When BiSr₃KO₆ (space group R3̄c, #167) is calculated with HSE06, the calculated band gap Eg is 3.2 eV.

We ran r2SCAN+U on Np₂YO₆ (space group P1̄, #2) and found that its oxygen 2p occupation number per atom is 4.7 and its centroid of the occupied O 2p PDOS (E_VBM = 0) is -3.29 eV.

We ran r2SCAN+rVV10 on C₁₂H₁₄O₂ (space group P1̄, #2) and found that its splitting of the top two valence bands is 0.06 eV.

We ran r2SCAN on AuCaSi (space group P6₃/mmc, #194) and found that its intensity reflection coefficient at 450 nm is 57 %, its intensity reflection coefficient at 550 nm is 48 %, its intensity reflection coefficient at 633 nm is 56 % and its intensity reflection coefficient at 650 nm is 58 %.

When AgPdCaBa (space group R3m, #160) is calculated with r2SCAN, the closest Ca–Pd contact distance is 2.92 Å, the closest Ca–Ag contact distance is 3.01 Å and the closest Ba–Pd contact distance is 3.30 Å.

We ran r2SCAN+rVV10 on NpCd₂Na₃Se₆ (space group C2/m, #12) and found that its formation energy per atom is -1.1 eV/atom.

When HgEuGeSe₄ (space group Ama2, #40) is calculated with r2SCAN+rVV10, the bulk modulus K is 38 GPa.

When Ba2Pd2Cu15 (space group R-3m) is calculated with r2SCAN, the real part of the dielectric function at 633 nm is -6.9 and the imaginary part of the dielectric function at 633 nm is 14.